Calculated properties

Task: estimate the r²SCAN result for Rb₂AgNbSe₄ in Fddd.
Answer: optical dielectric constant calculated with r2SCAN 4.59

Task: estimate the r²SCAN result for AgInMo₂O₈ (silver indium molybdate) in C2.
Answer: optical dielectric constant calculated with r2SCAN 4.72

Q: What does r²SCAN give for CaCdHf₂O₆ in R3?
A: The optical dielectric constant calculated with r2SCAN is 3.99.

Task: estimate the r²SCAN result for Be₂SnGeAs₄ in I4̄.
Answer: optical dielectric constant calculated with r2SCAN 11.37